Computed values

H/diamond(111) (one H on each outermost C), band of the C-H stretch of CH bonded to three C (the lower in wavenumber of 2 such; one mode per cell) at the reacting site after the step C-H* + Hf(NMe2)4 → C-Hf(NMe2)3* + HNMe2, cell area 0.9 nm² by r2SCAN+rVV10 (remark: not checked against measurements; the product may have lower forms) -> IR intensity per cell from the dynamic dipole normal to the surface 23 km/mol
splitting of the silicon–hydrogen bond of Si(OSiH$_3$)(SiH$_3$)$_2$–H (a cluster mimicking the native oxide film on silicon) by HF$_2$⁻ in water, plus 3 explicit H2O, etchant conc. 1 M, proceeding associatively by r2SCAN-D4/SMD//B3LYP-D4 (remark: this method missed its lab check; the change with temperature is unreliable) -> base-10 logarithm of the per-bond Eyring rate in s⁻¹ at 80 °C and an etchant concentration of 1 mol L⁻¹ 3.5
amorphous Ga-Zn oxide (Ga:Zn = 1:2), Zn atom (with a share of the trapped electrons; neighbours O at 1.93, 1.95 and 2.47 Å; nearest metal Zn at 2.51 Å; 1.41 Å from the defect) at an O vacancy (charge 0; the missing O was bonded to 1 Ga and 3 Zn; nearest metals Zn at 1.4 Å, Zn at 1.8 Å, Zn at 1.8 Å, Ga at 3.2 Å and Zn at 3.2 Å) by HSE06 on r2SCAN geometries (remark: such values missed their lab check; a learned potential made the glass; includes a lasting rearrangement of the glass) -> ⁶⁷Zn quadrupole coupling constant (C_Q) 39.7 MHz, asymmetry parameter η of the electric field gradient tensor 0.45
β-Si$_3$N$_4$(0001) with surface densities of 6.0 nm⁻² for OH and 6.0 nm⁻² for NH, ordered monolayer of the silanetriol C11H27NO3Si (O-H* + R-Si(OH)3 → O-Si(OH)2R* + H2O, R = 11-aminoundecyl), 2 molecules/nm², 1 per cell by rev-vdW-DF2 (remark: not checked against measurements; the silanes aren't cross-linked; the uncoated surface has a lower, rebuilt form) -> monolayer formation energy per molecule from the uncoated substrate and the vapor (negative values favorable) -1.56 eV, energy change per unit area on reaction of the gas with the uncoated surface (negative if energy is released) -3.1 eV/nm²
bare GaSb(110) surface, reaction As(CH3)3(g) → As(CH3)2* + CH3* (dissociative adsorption; As(CH3)2 goes to the Sb atom and CH3 to the Ga atom) at two bonded surface atoms (bare Ga and bare Sb), 1.58 nm² surface cell by RPBE//r2SCAN+rVV10 (remark: not checked against measurements) -> adsorption energy before reaction (negative if bound) -0.12 eV, product energy referenced to the separated reactants, at the energetically preferred site found -0.03 eV
tetragonal (P42/nmc) Hf0.75Zr0.25O2 with Sc on 12.5% of the cation sites and compensating vacancies on 3.12% of the O sites, stress-free, one quasi-random Hf21Zr7Sc4O62 cell by r2SCAN+rVV10 (remark: not checked against measurements) -> calculated VBM–CBM gap (counting any defect levels) 4.60 eV
amorphous In-Ga oxide (In:Ga = 1:1), In atom (neighbours O at 2.13, 2.17, 2.25 and 2.34 Å; nearest metal Ga at 3.32 Å; 3.38 Å from the defect) with the most spin in its sphere at an O vacancy holding one H (charge 0; as H on metal; the missing O was bonded to 1 In and 2 Ga; nearest metals In at 2.1 Å, Ga at 2.1 Å, Ga at 2.2 Å, Ga at 3.1 Å and In at 3.4 Å) by DFT (r2SCAN) (remark: a learned potential made the glass; this form is never the stable one in HSE06) -> s-channel spin population in the atom's projector augmented-wave sphere 0.189 electrons, atomic p spin population (PAW sphere) 0.086 electrons, d contribution to the atomic spin moment inside the PAW sphere 0.000 electrons
wurtzite AlN (P6$_3$mc), complex formed by a substitutional zinc impurity at the aluminum site and an aluminum monovacancy, q = -1, S = 3/2, approximate Cs symmetry by hybrid DFT (HSE06) -> total net spin on aluminum atoms 0.02 electrons, total net spin on nitrogen atoms 2.97 electrons, total net spin on zinc atoms 0.01 electrons